Ca in 700 nm of Ga17In19N36, doped to 1e18 cm⁻³ / HSE06 multiphonon and radiative capture in SRH statistics / log10 of the SRH lifetime -9.06 s